compound & space group & system & theory & remark & result \\
\hline
tetragonal (P42/nmc) HfO$_{2}$ with uncompensated O vacancies on 3.12% of the O sites & - & clamped to the polar phase's (111) plane at +2% biaxial strain, in its own lowest orientation, Hf32O62 cell & r2SCAN+rVV10 & the tetragonal cell is distorted, and is tetragonal only on average & mean net Bader charge of Hf 2.65 e \\
fluorinated α-Al2O3(0001), with 15.3 bridging F per nm² & - & band of the Al-F stretch of F bonded to two Al (mixed with the symmetric Al-F stretch of F bonded to two Al; motion of the slab's own bonds; 20 modes per cell), 1.4 nm² cell & rev-vdW-DF2 & - & mean length of the bonds involved in the stretch 1.771 Å \\
amorphous In-Zn-O with In:Zn = 1:2 & - & O atom (bonded to 1 In and 3 Zn; 2.94 Å from the defect) at an O vacancy with one H 2.9 Å away (charge -1; as H on metal; the missing O was bonded to 1 In and 3 Zn; the metals nearest to the vacant site are Zn at 1.5 Å, Zn at 1.6 Å, Zn at 1.9 Å, In at 2.7 Å and In at 2.9 Å) & LAK on r2SCAN geometries & such values missed their lab check; a learned potential made the glass; metals trap two of the electrons, and in HSE06 such forms are almost never as stable as charge +1 & NQCC C_Q for ¹⁷O -1.07 MHz \\
O interstitial near the amorphous HfO$_{2}$/amorphous In$_{3}$GaZn$_{2}$O$_{8}$ interface & - & 4.3 Å into the amorphous In3GaZn2O8 from interface 2, bonded to 2 In + 2 Zn at charge +2, bonded to 3 In + 1 Zn at charge -2 & HSE06 & one site in one model; shallow levels aren't counted; includes a wider rearrangement of the stack; the defect moves or rebonds away from this site; its depth differs with its charge & equilibrium charge state for E$_{F}$ = E$_{VBM}$ of a-In$_{3}$GaZn$_{2}$O$_{8}$ 2 e; thermodynamically stable charge state for E$_{F}$ at the a-In$_{3}$GaZn$_{2}$O$_{8}$ CBM -2 e \\
amorphous In-Ga-Zn-O (In:Ga:Zn = 1:1:4) & - & Zn atom (bonded to 4 O and 1 H; to 4 O without the defect; 2.19 Å from the defect) at an O vacancy holding two H (charge 0; as two H on metals; the missing O was bonded to 1 In, 1 Ga and 2 Zn; nearest metals Ga at 1.8 Å, Zn at 2.1 Å, In at 2.4 Å, Zn at 2.6 Å and Ga at 3.3 Å) & LAK on r2SCAN geometries & such values missed their lab check; a learned potential made the glass & ⁶⁷Zn quadrupolar coupling constant C_Q -22.5 MHz \\
dinickel silicide & No. 62 & vacancy-assisted Nb migration, on Ni's site, paired with a vacancy of Ni, axes b < a < c & optB86b-vdW on r2SCAN geometries & the same calculation in r2SCAN missed its lab check & activation energy of diffusion at a fixed vacancy concentration 1.51 eV \\
slab of Si$_{0.5}$Ge$_{0.5}$(100)-(2×1) with each dimer atom capped by a single H and HCl subsequently added at an areal density of 4.9 nm⁻² & - & recoil ejection of H from the surface, kick along the outward normal to the H atom, which has 1 H-Ge bond to the surface and lies 1.98 Å below the highest atom, 1.22 nm² cell at 0 K & r²SCAN & - & H–Ge bond length to the surface before the recoil 1.53 Å; q$_{Bader}$ of the kicked H (before the kick) -0.25 e \\
germanium (100) surface (2×1) whose dimers each carry one hydrogen atom and one OH group, with all the groups on the same side of the row & - & Mg atom (in C5H5Mg; bonded to 5 C, and to 2 O of the surface) of the adsorbed product of the step O-H* + MgCp2 → O-Mg(C5H5)* + CpH, coverage 0.78 per nm² & PBEsol ΔSCF on r2SCAN+rVV10 geometries & its lab check passed, but had no case like this; its calibration, in a metal, may not carry over; the product may have lower forms & Mg 2p3/2 binding energy (referenced to the vacuum level of the adsorbate-free surface, calibrated to one measured line) 54.92 eV \\
N(CH$_{3}$)$_{2}$-precovered (3.7 nm⁻²), Si-terminated Mo$_{3}$Si(110) with adsorbed SiHI$_{2}$ & - & 1.35 nm² cell & RPBE//rev-vdW-DF2 & the same calculation in rev-vdW-DF2 missed its lab check on clean surfaces; the layer rearranges into a higher form than its reference, and a lower one may exist; the search may have missed a lower arrangement of the layer & formation energy relative to HI(g), SiH$_{4}$(g) and H$_{2}$(g) -0.87 eV \\
low quartz (silica) & - & C at the O position neighboring an O vacancy, net spin 1 μB at charge +3 and 0 μB at charge +2, in a metastable form at charge +2 & r²SCAN & one charge is never the lowest (negative U); a lower electronic state was found; the pair isn't bound at some charges; an unsure charge correction; such energies were too low in their lab check & vertical photoluminescence energy for electron capture at charge +3 3.05 eV; vertical hole photoionization energy of the defect in charge state +3 3.55 eV \\
TiI4 adsorbed on Al-terminated Al3Ti(110) precovered with 5.7 C2H5 per nm² & - & 1.4 nm² cell & r2SCAN+rVV10//rev-vdW-DF2 & the same calculation in rev-vdW-DF2 missed its lab check on clean surfaces; may include the slab's own magnetism; it binds differently on the clean surface & coverage-induced change in adsorption energy from the clean surface (positive if weaker) 2.17 eV \\
amorphous In-Zn-O with In:Zn = 2:1 & - & O atom (bonded to 4 Zn at 1.92 to 1.99 Å), defect-free, quenched sample 3 & r²SCAN & such values missed their lab check; a learned potential made the glass; the sign means little, as η is near 1 & NQCC C_Q for ¹⁷O -1.07 MHz; asymmetry parameter η of the electric field gradient tensor 0.95 \\
clean monoclinic HfO$_{2}$(001) surface & - & Ta atom (bonded to 5 Cl, and to O of the surface) of intact adsorbed TaCl5, coverage 0.95 per nm² & PBEsol ΔSCF on r2SCAN+rVV10 geometries & not checked against measurements; the surface is metastable, as it has a lower form; at best metastable, as a reacted form is lower; less sure for a transition metal in a compound & Ta 4f7/2 core-level shift with respect to Ta bound to 5 Cl atoms in gaseous TaCl$_{5}$ -1.40 eV \\
SrTiO$_{3}$ (perovskite, 8 f.u. cell, 3 Nd in place of Sr, 3 Al in place of Ti) & - & one quasi-random cell, stress-free, space group P1, pseudocubic axes a ≤ b ≤ c & LDA & not checked against measurements & lattice parameter a 3.784 Å; b-axis length 3.791 Å; lattice parameter c 3.828 Å; formula-unit volume 54.90 Å³; average M–X–M angle between connected octahedra 166.5 deg; maximum angular distortion of the unit cell from 90° 0.3 deg \\
Cu$_{3}$Sn(100) & No. 59 & D0a structure, axes b < c < a, 16.4 Å slab, relaxed in the 1×1 cell, cut between atomic planes 1.35 Å apart, with Cu and Sn outermost on one side and Cu on the other, on the side cut with Cu and Sn outermost, for the Cu atom 1.45 Å below the outermost atom & r²SCAN & - & outward displacement from the ideal bulk position 0.03 Å; lateral displacement relative to the bulk-terminated position 0.06 Å; q$_{Bader}$ -0.11 e; d$_{min}$(Cu-Cu) 2.575 Å \\
wurtzite GaN & P63mc & In on Ga's site next to interstitial H, net spin 1 μB at charge 0 and 0 μB at charge -1, in a metastable form at charge 0 & HSE06 & one charge is never the lowest (negative U); the pair isn't bound at some charges; such barriers missed their lab check, and real ones can be far lower & classical barrier for electron capture at charge state 0 (configuration-coordinate diagram) 0.03 eV; Marcus barrier for electron capture in charge state 0 0.05 eV; classical barrier for hole capture at charge state -1 (configuration-coordinate diagram) 0.81 eV; Marcus barrier for hole capture in charge state -1 0.32 eV \\
breaking of the Si-O bond in Si(OH)F$_{2}$-OH with H$_{2}$PO$_{4}$⁻ as the aqueous etching species & - & 3 further explicit waters, etchant at 1 mol/L, associative path & r2SCAN-D4/SMD//B3LYP-D4 & this method missed its lab check & effective activation Gibbs energy at 25 °C (maximum rise above the lowest preceding minimum, reactants included) 42.1 kJ/mol; log10 of the per-bond transition state theory rate in s⁻¹ at 25 °C in 1 M etchant 5.4 \\
short-circuited Cu/PbZr$_{0.5}$Ti$_{0.5}$O$_{3}$/Cu heterostructure (tetragonal P4mm film, all layers (001)-oriented) & - & 16 cation planes thick, ending in (Zr,Ti)O2 below and PbO above, ordered alloy, fcc Cu strained to fit the film, single domain & RPBE on r2SCAN+rVV10 geometries & not checked against measurements; an interface reacted; a band edge may be pinned at the Fermi level & interface-averaged electron Schottky barrier in the up-polarized state minus that in the down-polarized state 0.47 eV \\
nickel monosilicide & No. 62 & randomly distributed substitutional Al on Si sites, 12.0 per 100 lattice sites, or 24% of the Si sites & r2SCAN on PBEsol geometries & a cell changed shape, which a film might not allow & N(E$_{F}$) 0.23 states/(eV atom) \\
H interstitial near the interface between HfO$_{2}$ and In-terminated InAs(001) & - & 1.8 Å into the InAs from interface 1, the upper cation-terminated (001) face of InAs against HfO2, bonded to 1 O at charge +1, bonded to 1 In at charge -1, Fermi level at the VBM of InAs, against H2 molecules & HSE06 & one site in one model; not checked against measurements & defect formation energy E$_{f}$ for q = 0 1.45 eV; defect formation energy E$_{f}$ for q = -1 1.82 eV \\
amorphous In-Ga-Zn oxide (In:Ga:Zn = 1:4:1) & - & O atom (bonded to 2 In and 1 Ga; 3.05 Å from the defect) at interstitial H (charge -1; as a hydroxyl; nearest metals Zn at 2.7 Å, In at 2.7 Å, In at 3.1 Å, Zn at 3.2 Å and Ga at 3.3 Å) & r²SCAN & not checked against measurements; a learned potential made the glass; metals trap two of the electrons, and in HSE06 such forms are almost never as stable as charge +1; without the cell's charged background, about 0.2 eV higher per unit of positive charge; with the core hole its sign may differ & ΔE$_{B}$(O 1s, initial state) with respect to the pristine-film O average -0.34 eV; initial-state contribution to the O 1s binding energy shift, referenced to the same atom with no defect present 0.25 eV \\
Si$_{2}$Cl$_{6}$* → 2 SiCl$_{3}$* on Si-terminated NbSi$_{2}$(10$\bar{1}$2) with 6.5 CH$_{3}$/nm² preadsorbed & - & 1.53 nm² cell & r2SCAN+rVV10//rev-vdW-DF2 & the same calculation in rev-vdW-DF2 missed its lab check on clean surfaces' barriers; the surface itself rearranges; the layer rearranges into a higher form than its reference, and a lower one may exist; may include a further rebuilding of the surface; the clean surface's value is doubtful; further bonds break past the saddle; it binds differently on the clean surface & TS energy shift, covered minus clean surface, gas-referenced 1.87 eV \\
monoclinic zirconia & No. 14 & Ti at the Zr position, charge -1, spin 1/2, about C1 symmetry, nucleus: O with 3 Zr at 2.13 to 2.25 Å and 1 Ti at 2.20 Å, 2.2 Å from the atom with the most spin & HSE06 & - & oxygen-17 hyperfine interaction tensor eigenvalue closest to zero -0.52 MHz; intermediate-magnitude principal value of the ¹⁷O hyperfine tensor 3.58 MHz; ¹⁷O A-tensor eigenvalue of largest magnitude 3.75 MHz; core-polarisation term of the isotropic ¹⁷O HFCC 0.02 MHz \\
Si(100)-(2×1), with one H on each dimer atom & - & etch step (*Si)2(*SiH)SiH + H2O2(g) → (*Si)(*SiH)SiH(OH) + *Si(OH) (H2O2 breaking the Si-Si back bond; doped with As; As in place of a subsurface Si, two bonds from the site), 1.18 nm² cell & HSE06-D3(BJ)//r2SCAN+rVV10 & a state is metallic, and so sensitive to the k-mesh; its electronic state is in doubt; its k-points omit Γ, so the gap may be too wide & computed energy gap E$_{g}$ of the thin slab with its surface states prior to the reaction 0.00 eV \\
WOCl4 adsorbed on Si-terminated tetragonal WSi2(112) precovered with 12.1 O per nm² & - & 1.24 nm² cell & r2SCAN+rVV10//rev-vdW-DF2 & the same calculation in rev-vdW-DF2 missed its lab check on clean surfaces; the surface itself rearranges; it may split as it lands; an adsorbed state may be short-lived; may include a further rebuilding of the surface; the clean surface was searched harder than the layer; it binds differently on the clean surface & coverage-induced change in adsorption energy from the clean surface (positive if weaker) 0.85 eV \\
isolated Br atom on unsupported monolayer MoS$_{2}$ (1H phase) with one upper-surface S vacancy & - & at the transition state for passing through & rev-vdW-DF2 on r2SCAN+rVV10 geometries & bonds of the sheet break open & total magnetic moment 1 μB \\
(111)-oriented SrF$_{2}$ surface & - & reaction Sr* + 2 F* + 2 pyridine(g) → Sr vacancy + SrF2(py)2(g) (py = pyridine) at a top Sr atom (originally bonded to 7 F), 1.29 nm² cell & r2SCAN+rVV10 & not checked against measurements & ΔE$_{rxn}$ per atom removed (overall reaction) 4.98 eV \\
silicon carbide & No. 186 & interstitial Na atom at the Si-type core of the Frank partial of vacancy character, 4H polytype, Burgers vector 1/4[0001], line along ⟨11-20⟩, fault plane (0001), lowest core structure found, one defect per 12.3 Å of line & HSE06 on r2SCAN geometries & the same calculation in r2SCAN missed its lab check in Si & defect–dislocation binding energy at E$_{F}$ = E$_{V}$ + 0.59 eV, positive for attraction 4.32 eV; defect–dislocation binding energy at E$_{F}$ = E$_{V}$ + 2.27 eV, positive for attraction 4.17 eV \\
fcc Al with Ga in place of Al at its Σ7 (321)[$\bar{1}$11] symmetric tilt grain boundary & - & one Ga atom per 0.30 nm² of boundary, pulled along its normal at 0 K with the lateral lattice held, 52-site bicrystal 4.9 Å across at its narrowest with boundaries 14 Å apart & PBEsol & not checked against measurements; the boundary with Ga gave way in part first, so it may depend much on the loading steps; too small to tell from the scatter between runs & change in ideal tensile strength relative to the clean grain boundary -3.5 % \\
InAs(110) surface without adsorbates & - & reaction H2S → SH* + H* (dissociative adsorption), 1.57 nm² cell & RPBE//r2SCAN+rVV10 & r2SCAN+rVV10 missed its lab check on barriers & barrier height referenced to the adsorbed state 0.84 eV; transition state energy with respect to the isolated reactants 0.60 eV; ΔE‡_rev (referenced to an intermediate) 0.18 eV \\
amorphous In$_{2}$O$_{3}$ & - & O atom (bonded to 3 In; 3.34 Å from the defect) at an O vacancy (charge 0; the missing O was bonded to 4 In; nearest metals In at 2.0 Å, In at 2.2 Å, In at 2.5 Å, In at 2.5 Å and In at 3.4 Å) & LAK on r2SCAN geometries & such values missed their lab check; a learned potential made the glass; it may ionize in a larger cell & NQCC C_Q for ¹⁷O 4.94 MHz \\
amorphous In-Zn-O with In:Zn = 1:5 & - & O atom (bonded to 1 In and 3 Zn; 2.57 Å from the defect) at interstitial H (charge +1; as a hydroxyl; nearest metals Zn at 2.4 Å, Zn at 2.6 Å, Zn at 2.6 Å, Zn at 2.8 Å and Zn at 2.9 Å) & r²SCAN & such values missed their lab check; a learned potential made the glass; includes a lasting rearrangement of the glass & NQCC C_Q for ¹⁷O 2.22 MHz; asymmetry parameter η of the electric field gradient tensor 0.55 \\